Simulation summary

With PBEsol, we obtain for tetragonal LaNaO6Sn2 (I-42m) a formation enthalpy of -2.20 eV atom⁻¹.
With PBE, we obtain for the (100) face of monoclinic AgHf4In (C2/m) (17.5-Å-thick slab) an average DOS within approximately ±0.2 eV of the Fermi level of 1.109 states/eV per atom.
Calculations on rhombohedral BiSbSeTe2 (R3m) with HSEsol yield a theoretical Eg^dir of 0.230 eV.
Calculations on the (001) face of orthorhombic zirconium diarsenide (ZrAs2) (Pnma) (4.5-Å-thick slab) with PBEsol yield a γ_surf of 1.24 J m-2.